## K₂ZrP₂O₈ in P3̄, No. 147
r2SCAN meta-GGA results
net spin moment: 0.0 Bohr magnetons per atom